transition-state theory on optB88-vdW//r2SCAN+rVV10 predicts that the reaction Mo(NMe2)4 → C8H23MoN4* + H* (by C-H scission; Mo(NMe2)4 = tetrakis(dimethylamido)molybdenum) on bare Cu(111) surface (0.88 nm² cell, gas at 10 Pa) (remark: r2SCAN+rVV10 missed its lab check on sticking probabilities; assumes that the H is carried off; crowded by its periodic images; with estimated vibrations) has a log10 of the net turnover frequency in s⁻¹ at 150 °C, neglecting competing reactions of 4.0, a log10 of the net turnover frequency in s⁻¹ at 250 °C, neglecting competing reactions of 2.9, a log10 of the net turnover frequency in s⁻¹ at 350 °C, neglecting competing reactions of 1.9 and a log10 of the net turnover frequency in s⁻¹ at 450 °C, neglecting competing reactions of 1.1.

transition-state theory on rev-vdW-DF2//r2SCAN+rVV10 predicts that the reaction C4H12NSi* + H2O → C4H13NOSi + H* at a full inhibitor layer of bis(dimethylamino)dimethylsilane (bound by SiMe2(NMe2)2 + H* → SiC4H12N* + C2H7N; 0.7 per nm²) on methylated a-SiO2 representing SiOCH, with surface densities of 2.8 nm⁻² for Si-CH3 and 1.4 nm⁻² for OH (1.45 nm² cell, gas at 10 Pa) (remark: r2SCAN+rVV10 missed its lab check on layers' densities and losses; one patch of a glass that a learned potential made; the slab may have a lower form) has a log10 of the net turnover frequency in s⁻¹ at 150 °C, neglecting competing reactions of -15.4, a log10 of the net turnover frequency in s⁻¹ at 250 °C, neglecting competing reactions of -12.5, a log10 of the net turnover frequency in s⁻¹ at 350 °C, neglecting competing reactions of -10.6 and a log10 of the net turnover frequency in s⁻¹ at 450 °C, neglecting competing reactions of -9.1.

transition-state theory on rev-vdW-DF2//r2SCAN+rVV10 gives the reaction N-H* + HfCpCl3 → N-Hf(C5H5)Cl2* + HCl (HfCpCl3 = trichloro(cyclopentadienyl)hafnium) at a full inhibitor layer of acetic acid (bound by AcOH + NH2* → C2H3O2* + NH3; 4.3 per nm²), less one molecule per cell, on amorphous Si3N4 surface with 4.3 NH2 nm⁻² and 4.3 NH nm⁻² (1.16 nm² cell, gas at 10 Pa) (remark: not checked against measurements; its edge-sharing tetrahedra may be unusually reactive; one patch of a glass that a learned potential made; the slab has a lower form; with estimated vibrations) a log10 of the net turnover frequency in s⁻¹ at 150 °C, neglecting competing reactions of -9.5, a log10 of the net turnover frequency in s⁻¹ at 250 °C, neglecting competing reactions of -8.3 and a log10 of the net turnover frequency in s⁻¹ at 350 °C, neglecting competing reactions of -7.4.

transition-state theory on r2SCAN+rVV10 gives the reaction Ru(chd)(CO)3 → RuC9H8O3* (in which its C bonds to the surface's O; Ru(chd)(CO)3 = tricarbonyl(1,3-cyclohexadiene)ruthenium) on hydroxylated ZrO2(-111) in the monoclinic phase, with 4.5 bridging OH/nm² (1.33 nm² cell, gas at 10 Pa) (remark: this method missed its lab check on sticking probabilities; the product can fall back, so it assumes a further step that takes 1 s; with estimated vibrations) a log10 of the net turnover frequency in s⁻¹ at 150 °C, neglecting competing reactions of -9.8, a log10 of the net turnover frequency in s⁻¹ at 250 °C, neglecting competing reactions of -11.0, a log10 of the net turnover frequency in s⁻¹ at 350 °C, neglecting competing reactions of -11.9 and a log10 of the net turnover frequency in s⁻¹ at 450 °C, neglecting competing reactions of -12.5.

transition-state theory on r2SCAN+rVV10 predicts that the reaction O-H* + Mo(cht)(CO)3 → O-Mo(CO)3(cht·H)* (Mo(cht)(CO)3 = tricarbonyl(cycloheptatriene)molybdenum) on TiN(111) with a full monolayer of O at the next-layer N lattice sites and 1/3 ML H bonded to O (0.93 nm² cell, gas at 10 Pa) (remark: this method missed its lab check on sticking probabilities; a higher saddle may lie on the way; a lower path may exist; a structure isn't fully relaxed; crowded by its periodic images; the product can fall back, so it assumes a further step that takes 1 s; with estimated vibrations) has a log10 of the net turnover frequency in s⁻¹ at 150 °C, neglecting competing reactions of -6.7, a log10 of the net turnover frequency in s⁻¹ at 250 °C, neglecting competing reactions of -8.1, a log10 of the net turnover frequency in s⁻¹ at 350 °C, neglecting competing reactions of -9.1 and a log10 of the net turnover frequency in s⁻¹ at 450 °C, neglecting competing reactions of -9.7.

transition-state theory on optB88-vdW//r2SCAN+rVV10 predicts that the reaction O-H* + Hf(OtBu)4 → O-Hf(OtBu)3* + tBuOH (Hf(OtBu)4 = tetrakis(tert-butoxo)hafnium) at a full inhibitor layer of trimethoxy(propyl)silane (bound by Si(nPr)(OMe)3 + H* → SiC5H13O2* + CH4O; 2.5 per nm²), less one molecule per cell, on amorphous HfO2 surface bearing 6.7 OH groups per nm² (1.19 nm² cell, gas at 10 Pa) (remark: not checked against measurements; crowded by its periodic images; from a constrained structure, not a true saddle; one patch of a glass that a learned potential made; the top may be a constrained point on the way into the layer; with estimated vibrations) has a log10 of the net turnover frequency in s⁻¹ at 150 °C, neglecting competing reactions of -3.6, a log10 of the net turnover frequency in s⁻¹ at 250 °C, neglecting competing reactions of -3.8 and a log10 of the net turnover frequency in s⁻¹ at 350 °C, neglecting competing reactions of -4.5.

transition-state theory on rev-vdW-DF2//r2SCAN+rVV10 gives the reaction C6H6N* + H2O → aniline + OH* at a full inhibitor layer of aniline (bound by aniline → C6H6N* + ½ H2; 2.6 per nm²) on bare Mo(110) (1.54 nm² cell, gas at 10 Pa) (remark: r2SCAN+rVV10 missed its lab check on layers' densities and losses; the loss may only thin the layer) a log10 of the net turnover frequency in s⁻¹ at 150 °C, neglecting competing reactions of -15.4, a log10 of the net turnover frequency in s⁻¹ at 250 °C, neglecting competing reactions of -11.0, a log10 of the net turnover frequency in s⁻¹ at 350 °C, neglecting competing reactions of -8.5 and a log10 of the net turnover frequency in s⁻¹ at 450 °C, neglecting competing reactions of -7.2.

transition-state theory on r2SCAN+rVV10 predicts that the reaction [C4H10O3Si]H* + MoO2Cl2 → [C4H10O3Si]MoO2Cl* + HCl at a full inhibitor layer of butyltrihydroxysilane (bound by Si(nBu)(OH)3 + OH* → SiC4H11O3* + H2O; 3.6 per nm²) on amorphous Al2O3 with 7.2 OH per nm² (1.11 nm² cell, gas at 10 Pa) (remark: not checked against measurements; an unconfirmed saddle; one patch of a glass that a learned potential made; the slab has a lower form; with estimated vibrations) has a log10 of the net turnover frequency in s⁻¹ at 250 °C, neglecting competing reactions of 0.1, a log10 of the net turnover frequency in s⁻¹ at 400 °C, neglecting competing reactions of 0.0 and a log10 of the net turnover frequency in s⁻¹ at 550 °C, neglecting competing reactions of 0.0.

transition-state theory on HSE06-D3(BJ)//r2SCAN+rVV10 gives the reaction O-H* + MoCl5 → O-MoCl4* + HCl at a full inhibitor layer of (dimethylamino)trimethylsilane (bound by SiMe3(NMe2) + H* → SiC3H9* + C2H7N; 3.9 per nm²) on amorphous Ta2O5 with 4.7 OH per nm² (1.27 nm² cell, gas at 10 Pa) (remark: not checked against measurements; a surface atom is drawn up, over an unknown barrier; from a constrained structure, not a true saddle; one patch of a glass that a learned potential made; the final products' energy is unknown; the slab has a lower form; with estimated vibrations) a log10 of the net turnover frequency in s⁻¹ at 250 °C, neglecting competing reactions of -36.0, a log10 of the net turnover frequency in s⁻¹ at 400 °C, neglecting competing reactions of -28.0 and a log10 of the net turnover frequency in s⁻¹ at 550 °C, neglecting competing reactions of -23.0.

transition-state theory on rev-vdW-DF2//r2SCAN+rVV10 gives the reaction [C2H3O2]* + HfCl4 → Cl* + [C2H3O2]HfCl3 at a full inhibitor layer of acetic acid (bound by AcOH + OH* → C2H3O2* + H2O; 3.4 per nm²) on amorphous WO3, OH coverage 4.1 nm⁻² (native WOx model) (1.46 nm² cell, gas at 10 Pa) (remark: not checked against measurements; an unconfirmed saddle; one patch of a glass that a learned potential made; with estimated vibrations) a log10 of the net turnover frequency in s⁻¹ at 150 °C, neglecting competing reactions of -13.5, a log10 of the net turnover frequency in s⁻¹ at 250 °C, neglecting competing reactions of -11.1 and a log10 of the net turnover frequency in s⁻¹ at 350 °C, neglecting competing reactions of -9.5.

transition-state theory on rev-vdW-DF2//r2SCAN+rVV10 predicts that the reaction [C4H9S]* + Ru(dmbd)(CO)3 → [C4H9S]Ru(dmbd)(CO)2* + CO (Ru(dmbd)(CO)3 = tricarbonyl(2,3-dimethylbutadiene)ruthenium) at a full inhibitor layer of butanethiol (bound by BuSH → C4H9S* + ½ H2; 5.7 per nm²) on bare Ru(0001) surface (1.57 nm² cell, gas at 10 Pa) (remark: not checked against measurements; from a constrained structure, not a true saddle; the final products' energy is unknown; with estimated vibrations) has a log10 of the net turnover frequency in s⁻¹ at 150 °C, neglecting competing reactions of -79.0, a log10 of the net turnover frequency in s⁻¹ at 250 °C, neglecting competing reactions of -64.4 and a log10 of the net turnover frequency in s⁻¹ at 350 °C, neglecting competing reactions of -54.5.

transition-state theory on r2SCAN+rVV10 gives the reaction Hf(MeCp)2Me(OMe) → C14H19HfO* + H* (by C-H scission; Hf(MeCp)2Me(OMe) = methoxo(methyl)bis(methylcyclopentadienyl)hafnium) at a full inhibitor layer of ethanol (bound by EtOH → C2H5O* + ½ H2; 6.7 per nm²), less one molecule per cell, on bare W(110) surface (1.48 nm² cell, gas at 10 Pa) (remark: not checked against measurements; a product has no bond to the surface, and might desorb; assumes that the H is carried off; the reference layer relaxed to a lower form; with estimated vibrations) a log10 of the net turnover frequency in s⁻¹ at 150 °C, neglecting competing reactions of -18.1, a log10 of the net turnover frequency in s⁻¹ at 250 °C, neglecting competing reactions of -15.5 and a log10 of the net turnover frequency in s⁻¹ at 350 °C, neglecting competing reactions of -13.7.

transition-state theory on rev-vdW-DF2//r2SCAN+rVV10 predicts that the reaction C3H9OSi* + H* → C3H10OSi at a full inhibitor layer of (dimethylamino)trimethylsilane (bound by SiMe3(NMe2) + H* → SiC3H9* + C2H7N; 2.8 per nm²) on Cu2O(100) model of the Cu native oxide, with 5.6 bridging OH sites per nm² (1.43 nm² cell) (remark: r2SCAN+rVV10 missed its lab check on layers' densities and losses; a lower path may exist; an unconfirmed saddle; with estimated vibrations) has a log10 of the net turnover frequency in s⁻¹ at 150 °C, neglecting competing reactions of -12.4, a log10 of the net turnover frequency in s⁻¹ at 250 °C, neglecting competing reactions of -6.4, a log10 of the net turnover frequency in s⁻¹ at 350 °C, neglecting competing reactions of -2.5 and a log10 of the net turnover frequency in s⁻¹ at 450 °C, neglecting competing reactions of 0.1.

transition-state theory on optB88-vdW//r2SCAN+rVV10 predicts that the reaction Si-H* + Ru(EtCp)2 → Si-Ru(EtCp)* + EtCpH (Ru(EtCp)2 = bis(ethylcyclopentadienyl)ruthenium) on H-terminated 4H-SiC(0001) (one H per surface Si atom) (0.98 nm² cell, gas at 10 Pa) (remark: r2SCAN+rVV10 missed its lab check on sticking probabilities; a lower path may exist; crowded by its periodic images; on the hexagonally stacked one of this polytype's two terraces; the saddle covers only part of the step; the saddle may be that of another motion) has a log10 of the net turnover frequency in s⁻¹ at 150 °C, neglecting competing reactions of -29.3, a log10 of the net turnover frequency in s⁻¹ at 250 °C, neglecting competing reactions of -23.8, a log10 of the net turnover frequency in s⁻¹ at 350 °C, neglecting competing reactions of -20.0 and a log10 of the net turnover frequency in s⁻¹ at 450 °C, neglecting competing reactions of -17.3.